Task: estimate the HSE06//r²SCAN+rVV10 result for the reaction Br(surface) + HF(g) → F(surface) + HBr(g) on Br-terminated Si(100)-(2×1), one Br per dimer atom, after substituting F for 5.1 Br per nm² (surface area of 1.18 nm² per cell) (remark: r2SCAN+rVV10 missed its lab check on metals).
Answer: mean ΔE_rxn from zero up to this coverage -0.18 eV and mean differential reaction energy over the coverage step from 3.4 per nm² to this coverage -0.12 eV

Q: What does r²SCAN+rVV10 give for the reaction N(g) → N(surface) on initially bare Ir(100), after adsorbing 6.8 N per nm² (1.18 nm² cell) (remark: this method missed its lab check)?
A: The mean ΔE_rxn from zero up to this coverage is -5.06 eV.

Task: estimate the HSE06//r²SCAN+rVV10 result for the reaction HCl(g) → HCl(surface, split or whole) on GaN(10-10), with one OH on each top Ga and one H on each top N, after adsorbing 6.1 HCl per nm² (0.99 nm² cell) (remark: not checked against measurements; a rebuilt layer, which a real surface needn't reach).
Answer: mean ΔE_rxn from zero up to this coverage -0.90 eV and mean differential reaction energy over the coverage step from 4.1 per nm² to this coverage -0.76 eV

Q: What does RPA@PBEsol//r²SCAN+rVV10 give for the reaction H(surface) + HF(g) → F(surface) + H2(g) on H-terminated Ge(100)-(2×1), one H per dimer atom, after substituting F for 4.7 H per nm² (surface area of 1.28 nm² per cell) (remark: r2SCAN+rVV10 missed its lab check on metals)?
A: The mean ΔE_rxn from zero up to this coverage is -0.26 eV.

Task: estimate the r²SCAN+rVV10 result for the reaction HCl(g) → HCl(surface, split or whole) on tetragonal SrTiO3(001) surface with TiO2 termination, bare to begin with, plus 0.8 adsorbed HCl per nm² (surface area of 1.21 nm² per cell) (remark: not checked against measurements).
Answer: mean ΔE_rxn from zero up to this coverage -1.94 eV

Q: What does rev-vdW-DF2//r²SCAN+rVV10 give for the reaction Cl(g) → Cl(surface) on initially bare diamond(100), with symmetric dimers (2×1), after adsorbing 15.8 Cl per nm² (1.01 nm² cell) (remark: r2SCAN+rVV10 missed its lab check on metals; a rebuilt layer, which a real surface needn't reach; r2SCAN+rVV10's magnetism here may be an artefact)?
A: The mean ΔE_rxn from zero up to this coverage is -2.32 eV.

Task: estimate the HSE06//r²SCAN+rVV10 result for the reaction HCl(g) → HCl(surface, split or whole) on (111)-oriented bixbyite Y2O3 hydroxylated to 3.1 bridging OH per nm² and then covered with 0.5 adsorbed HCl per nm² (surface area of 1.94 nm² per cell) (remark: not checked against measurements).
Answer: mean ΔE_rxn from zero up to this coverage -2.66 eV

Q: What does RPBE//r²SCAN+rVV10 give for the reaction 1/2 H2(g) → H(surface) on Au(100) + 3.0 H/nm² (adsorbed on the bare surface) (surface area of 1.34 nm² per cell) (remark: r2SCAN+rVV10 missed its lab check)?
A: The mean ΔE_rxn from zero up to this coverage is 0.23 eV and the mean differential reaction energy over the coverage step from 0.7 per nm² to this coverage is 0.22 eV.

Q: What does RPBE//r²SCAN+rVV10 give for the reaction OH(surface) + HCl(g) → Cl(surface) + H2O(g) on Al2O3 (amorphous, OH-terminated, rearranged) with Cl substituted for OH at an areal density of 3.6 nm⁻² (surface area of 1.11 nm² per cell) (remark: not checked against measurements; a rebuilt layer, which a real surface needn't reach; one patch of a glass that a learned potential made)?
A: The mean ΔE_rxn from zero up to this coverage is -0.16 eV and the mean differential reaction energy over the coverage step from 1.8 per nm² to this coverage is -0.29 eV.

Q: What does RPBE//r²SCAN+rVV10 give for the reaction NH3(g) → N(surface) + 3/2 H2(g) on Rh(111) + 8.0 N/nm² (adsorbed on the bare surface) (surface area of 0.75 nm² per cell) (remark: r2SCAN+rVV10 missed its lab check; r2SCAN+rVV10's magnetism here may be an artefact)?
A: The mean ΔE_rxn from zero up to this coverage is 1.24 eV.

Task: estimate the RPBE//r²SCAN+rVV10 result for the reaction H(g) → H(surface) on Mo(100) + 10.1 H/nm² (adsorbed on the bare surface) (surface area of 0.79 nm² per cell) (remark: r2SCAN+rVV10 missed its lab check; r2SCAN+rVV10's magnetism here may be an artefact).
Answer: mean ΔE_rxn from zero up to this coverage -2.78 eV

Task: estimate the rev-vdW-DF2//r²SCAN+rVV10 result for the reaction 1/2 N2(g) → N(surface) on Ag(111) + 3.5 N/nm² (adsorbed on the bare surface) (surface area of 0.86 nm² per cell) (remark: r2SCAN+rVV10 missed its lab check; a rebuilt layer, which a real surface needn't reach).
Answer: mean ΔE_rxn from zero up to this coverage 2.73 eV and mean differential reaction energy over the coverage step from 1.2 per nm² to this coverage 2.66 eV

Q: What does HSE06//r²SCAN+rVV10 give for the reaction H(surface) + 1/2 Br2(g) → Br(surface) + 1/2 H2(g) on H-passivated 4H-SiC(0001), one H per surface Si, after H→Br exchange of 12.2 atoms per nm² (surface area of 0.98 nm² per cell) (remark: r2SCAN+rVV10 missed its lab check on metals; a rebuilt layer, which a real surface needn't reach; on the hexagonally stacked one of this polytype's two terraces)?
A: The mean ΔE_rxn from zero up to this coverage is -0.13 eV.

Q: What does r²SCAN+rVV10 give for the reaction O(g) → O(surface) on initially bare CoSi2(111), ending in a Si-Co-Si trilayer, after adsorbing 3.6 O per nm² (1.10 nm² cell) (remark: not checked against measurements; a rebuilt layer, which a real surface needn't reach)?
A: The mean ΔE_rxn from zero up to this coverage is -6.52 eV.

Q: What does HSE06//r²SCAN+rVV10 give for the reaction OH(surface) + HF(g) → F(surface) + H2O(g) on α-quartz SiO2(10-10) with 7.6 vicinal silanols per nm², after replacing 2.3 OH per nm² by F (surface area of 1.31 nm² per cell) (remark: not checked against measurements)?
A: The mean ΔE_rxn from zero up to this coverage is -0.21 eV and the mean differential reaction energy over the coverage step from 0.8 per nm² to this coverage is -0.22 eV.

Q: What does RPBE//r²SCAN+rVV10 give for the reaction S(g) → S(surface) on Nb(110) + 1.1 S/nm² (adsorbed on the bare surface) (surface area of 0.92 nm² per cell) (remark: r2SCAN+rVV10 missed its lab check)?
A: The mean ΔE_rxn from zero up to this coverage is -6.05 eV.

Task: estimate the RPBE//r²SCAN+rVV10 result for the reaction O(surface) + 1/2 S2(g) → S(surface) + 1/2 O2(g) on rearranged form of bare monoclinic ZrO2(001), after replacing 8.4 O per nm² by S (surface area of 1.07 nm² per cell) (remark: not checked against measurements; a rebuilt layer, which a real surface needn't reach).
Answer: mean ΔE_rxn from zero up to this coverage 1.98 eV

Task: estimate the rev-vdW-DF2//r²SCAN+rVV10 result for the reaction H2S(g) → S(surface) + H2(g) on initially bare ZrN(100), after adsorbing 2.4 S per nm² (0.84 nm² cell) (remark: not checked against measurements).
Answer: mean ΔE_rxn from zero up to this coverage -1.41 eV